The point defect V_Ba⁰ in barium diselenite (BaSe₂O₅) (P2₁/c) (Ba-rich) was studied in r2SCAN, where its formation energy equals 11.28 eV.
Interstitial As in Al7BN8 (Cm) was studied in DD-RSH-CAM, where its acceptor ionization energy (0/-) equals 3.73 eV, its E_CBM - E(0/-) equals 2.24 eV, its E(-/2-) - E_VBM equals 4.97 eV and its E_CBM - E(-/2-) equals 1.00 eV.
Within r2SCAN, a (101̄1)-oriented surface of Zr₅GaSn₃ (P6₃/mcm) (outermost layer half a plane of Zr₂Ga, subsurface Sn) is found to have a surface energy σ of 1.74 J/m2.
Within r2SCAN+rVV10 with HSE06 band edges, O on Sb's site in CdGaSbSe (R3m) is found to have an E(+/-) - E_VBM of 0.64 eV and an E_CBM - E(+/-) of 0.32 eV.
Within r2SCAN with HSE06 band edges, the point defect Zn_Ta in orthorhombic zinc tantalate (site 4c at 0 0.78 0.25, in the growth that favours it most) (remark: further charges may be stable) is found to have a midgap formation energy of 0.99 eV.
Within r2SCAN, a (1 1 0)-oriented surface of Pd₃Ga₇ (Im3̄m) (outermost layer half a plane of Ga, subsurface Pd) is found to have a mean in-plane tensile surface stress of -0.4 N/m.
The point defect Hᵢ in Ag₂CdSiSe₄ (I4̄2m) was studied in r2SCAN+rVV10 with HSE06 band edges, where its E(+/-) - E_VBM equals 0.99 eV and its E_CBM - E(+/-) equals 0.41 eV.
A dilute Ge solute in Ru7IrO16 (Immm) was studied in r2SCAN (remark: it replaces Ru), where its solution enthalpy at the solid solubility limit equals 0.32 eV and its volume change of the host lattice equals -2.7 Å³ per solute atom.
Zn on Ba's site in BaZn2O3 (Immm) (in the growth that favours it most) was studied in r2SCAN with HSE06 band edges (remark: further charges may be stable), where its midgap formation energy equals 1.93 eV.
Within r2SCAN with HSE06 band edges, the point defect V_O in ordered In₀.₅Ga₁.₅O₃ (P1̄) (site 2i at 0.24 0.32 0.4, in the growth that favours it most) (remark: further charges may be stable) is found to have a formation energy (charge +2, Fermi level at VBM) of -3.89 eV, a formation energy (charge +1, Fermi level at VBM) of -1.06 eV and a formation energy (charge 0, Fermi level at VBM) of 1.31 eV.
A (0 1 0)-oriented surface of NbPtB (Cmcm) (outermost layer Pt, subsurface Nb) was studied in r2SCAN, where its mean in-plane tensile surface stress equals 5.5 N/m.
Within HSE06, a (011̄8)-oriented surface of SrAl₂O(BO₃)₂ (R3̄c) (outermost layer O, subsurface Al, from the bulk band edges) is found to have an ionisation energy of 8.28 eV.
A (1 0 0)-oriented surface of TiAuIn (F4̄3m) (outermost layer Au, subsurface TiIn, from the bulk band edges) was studied in HSE06, where its electron affinity equals 4.20 eV.
A (011̄2)-oriented surface of zinc hexafluorogermanate (ZnGeF₆) (R3̄) (outermost layer F, subsurface 2 F) was studied in r2SCAN, where its offset of occupied surface levels above the VB edge equals 0.35 eV and its mean in-plane tensile surface stress equals 0.5 N/m.
A (2 1 0)-oriented surface of La₂IrO₅ (I4/m) (outermost layer LaO, subsurface IrO₃) was studied in r2SCAN, where its surface energy σ equals 1.27 J/m2.
Within r2SCAN, a (0 1 0)-oriented surface of BaRh₂(P₂O₇)₂ (P1̄) (outermost layer half a plane of Ba, subsurface O) is found to have a surface energy σ of 0.83 J/m2.
A (1 1 1)-oriented surface of Ru₃Sn₇ (Im3̄m) (outermost layer Sn, subsurface Ru₃Sn₃) was studied in r2SCAN, where its mean in-plane tensile surface stress equals 0.8 N/m.
The point defect Si_Al in GaAl₂P₃ (Cc) (site 4a at 0.5 0.08 0.5) was studied in r2SCAN with HSE06 band edges, where its E(+/0) - E_VBM equals 2.24 eV and its donor ionization energy (+/0) equals 0.05 eV.
Within r2SCAN with HSE06 band edges, the point defect V_Te in IrPTe (Pbca) (in the growth that favours it most) (remark: further charges may be stable) is found to have a midgap formation energy of 2.92 eV.
Within r2SCAN, a (0001)-oriented surface of LaAuGe (P6₃mc) (outermost layer half a plane of La, subsurface Ge) is found to have a work function Φ of 1.73 eV.
A (1 0 3)-oriented surface of BaCu₂As₂ (I4/mmm) (outermost layer Cu, subsurface As) was studied in r2SCAN, where its outward relaxation of surface Cu atoms relative to the slab center equals -0.79 Å.
Within r2SCAN+rVV10, a (0 0 1)-oriented surface of C₄H₁₂CaO₁₀ (P1̄) (outermost layer half a plane of O, subsurface 2 H, from the bulk band edges) is found to have an electron affinity of 2.38 eV.
The (110) surface of CuCr2O4 (I41/amd) (ending in 2 O over 2 Cr, from the bulk band edges) was studied in r2SCAN, where its ionisation energy equals 5.22 eV.
The point defect Cr_Mo in ErMoO₄Cl (C2/m) (in the growth that favours it most) was studied in r2SCAN with HSE06 band edges (remark: further charges may be stable), where its midgap formation energy equals 1.64 eV.
A (1 0 0)-oriented surface of vysotskite (palladium sulfide) (outermost layer 2 S, subsurface 3 Pd, from the bulk band edges) was studied in HSE06, where its ionisation energy equals 5.62 eV.
The point defect Sb_Ge in MgAgAs-type TiPtGe (in the growth that favours it most) was studied in r2SCAN with HSE06 band edges (remark: further charges may be stable), where its formation energy (charge +1, Fermi level at VBM) equals -0.72 eV and its formation energy (charge 0, Fermi level at VBM) equals 0.89 eV.
Within HSE06, Ca2P2S6 (C2/m) is found to have a computed 1L band gap of 3.75 eV.
Within r2SCAN, a (1 1 0)-oriented surface of HfRh₃B (Pm3̄m) (outermost layer half a plane of Rh, subsurface HfRhB) is found to have a work function Φ of 4.02 eV.
The Li_Mg–V_Mg center in magnesium oxide (MgO) (Fm3̄m) was studied in r2SCAN, where its lowest calculated energy vs. the NN pair (charge -3, separation 4.21 Å) equals -0.15 eV.
The point defect Sb_Te in potassium tritelluride (K₂Te₃) (Pnma) (site 4c at 0.38 0.25 0.19) was studied in r2SCAN+rVV10 with HSE06 band edges (remark: further charges may be stable), where its E_ZPL (hole capture, initial charge -1) equals 0.93 eV, its reorganisation energy λ for hole capture by a centre of charge -1 equals 0.24 eV, its mean phonon energy Eph for capture of a hole by the -1 charge state equals 14 meV, its lower-bound estimate of the Huang–Rhys parameter S for hole trapping in charge state -1 equals 17.2, its classical nonradiative hole-trapping barrier (defect charge -1 before capture) equals 0.50 eV and its PL peak position for radiative hole capture by the -1 charge state equals 0.69 eV.
A (1 1 0)-oriented surface of wakefieldite (yttrium orthovanadate) (outermost layer 2 O, subsurface YV, from the bulk band edges) was studied in HSE06, where its ionisation energy equals 8.89 eV.
Within HSE06, the point defect Mo_Ta in anosovite-type tantalum(V) nitride (site 8f at 0 0.13 0.56) is found to have an E(+/0) - E_VBM of 1.69 eV, a donor ionization energy (+/0) of 0.55 eV, an acceptor ionization energy (0/-) of 1.97 eV and an E_CBM - E(0/-) of 0.26 eV.